With PBEsol ΔSCF on r2SCAN+rVV10 geometries, we obtain for a surface Co atom (bonded to 9 Co, and to C of the adsorbate; 0.1 Å above the adsorbate-free surface's top heavy atom; one of 2 alike) beside the adsorbed product of the step OMe* → O* + CH3* (earlier: OMe is adsorbed alone) on pristine Co(0001) (coverage 1.19 per nm²) (remark: its calibration, in a metal, may not carry over; the product may have lower forms; about the mean of a spin-split line) a Co 2p3/2 core-level binding energy (CLBE, Fermi-level reference, aligned to one measured peak) of 778.25 eV.
Calculations on a Co atom (in CoHO2; bonded to O, and to 2 O of the surface) of the adsorbed product of the step O-Co(C5H5)* + H2O2 → O-Co(OOH)* + CpH (earlier: CoCp2 binds at O-H and loses Cp as CpH) on (101) face of alpha-cristobalite SiO2 carrying 4.9 hydroxyls per square nanometre as single silanols (coverage 0.61 per nm²) with HSE06 ΔSCF on r2SCAN+rVV10 geometries (remark: its lab check passed, but had no case like this; its calibration, in a metal, may not carry over; the product may have lower forms; less sure, as electrons probably drifted into a level that the hole pulls down; about the mean of a spin-split line; functionals disagree widely; less sure for a transition metal in a compound) yield a Co 2p3/2 core ionization energy (relative to the vacuum level of the surface with no adsorbate, calibrated using one experimental peak) of 788.02 eV.
Calculations on a Co atom (in C11H10Co2O5; bonded to 5 C and Co) of the adsorbed product of the step CCTBA → CO* + C11H10Co2O5* (CCTBA dissociates at its Co-C bond) on bare TiN (100) substrate (coverage 0.86 per nm²) with PBEsol ΔSCF on r2SCAN+rVV10 geometries (remark: its lab check passed, but had no case like this; its calibration, in a metal, may not carry over; the product may have lower forms; a charge-transfer final state, so the main line may lie higher; less sure for a transition metal in a compound) yield a Co 2p3/2 core-level binding energy (CLBE, Fermi-level reference, aligned to one measured peak) of 780.10 eV.
Calculations on a Co atom (in C2CoNO3; bonded to N and 2 C, and to N of the surface) of the adsorbed product of the step Co(CO)3(NO) → Co(CO)2(NO)* + CO on β-Si3N4(0001) (6.0 NH2/nm², 6.0 NH/nm²) (coverage 0.67 per nm²) with r2SCAN ΔSCF on r2SCAN+rVV10 geometries (remark: its lab check passed, but had no case like this; its calibration, in a metal, may not carry over; the product may have lower forms; less sure, as electrons probably drifted into a level that the hole pulls down; less sure for a transition metal in a compound) yield a Co 2p3/2 core ionization energy (relative to the vacuum level of the surface with no adsorbate, calibrated using one experimental peak) of 784.62 eV.
With HSE06 ΔSCF on r2SCAN+rVV10 geometries, we obtain for a Co atom (bonded to 5 C and Co; one of 2 alike) of intact adsorbed dicobalt hexacarbonyl tert-butylacetylene on clean (-111) face of ZrO2 in the monoclinic phase (coverage 0.75 per nm²) (remark: its lab check passed, but had no case like this; its calibration, in a metal, may not carry over; at best metastable, as a reacted form is lower; less sure for a transition metal in a compound) a Co 2p3/2 core ionization energy (relative to the vacuum level of the surface with no adsorbate, calibrated using one experimental peak) of 785.48 eV.
Calculations on a Co atom (bonded to 5 C and Co, and to Al of the surface) of intact adsorbed dicobalt hexacarbonyl tert-butylacetylene on bare (0001) surface of α-Al2O3 (coverage 0.73 per nm²) with HSE06 ΔSCF on r2SCAN+rVV10 geometries (remark: its lab check passed, but had no case like this; its calibration, in a metal, may not carry over; a bond of the surface opens; less sure, as electrons probably drifted into a level that the hole pulls down; less sure for a transition metal in a compound) yield a Co 2p3/2 core ionization energy (relative to the vacuum level of the surface with no adsorbate, calibrated using one experimental peak) of 787.08 eV.
With PBEsol ΔSCF on r2SCAN+rVV10 geometries, we obtain for a Co atom (in C5H5Co; bonded to 5 C, and to 4 W of the surface) of the adsorbed product of the step CoCp2 → Co(C5H5)* + C5H5* on pristine W(110) (coverage 0.88 per nm²) (remark: its lab check passed, but had no case like this; its calibration, in a metal, may not carry over; the product may have lower forms; less sure for a transition metal in a compound) a Co 2p3/2 core-level binding energy (CLBE, Fermi-level reference, aligned to one measured peak) of 778.73 eV.